DFT results

compound & symmetry & system & method & valence band maximum below the vacuum level [eV] \\
\hline
InAl$_{2}$As$_{3}$ & #31 & (100) surface, film thickness 6.2 Å & rev-vdW-DF2 & 5.3 \\
Rb2PdCl3I & Amm2 & (110) surface, 10.3 Å film & r2SCAN & 5.3 \\
CoI$_{3}$ & #148 & 2D form, 3L & rVV10 & 5.6 \\
SrSiAs2 & - & (110) film, about 10 Å thick (on the ordered crystal's own axes), with P for the outermost As & HLE16 & 5.1 \\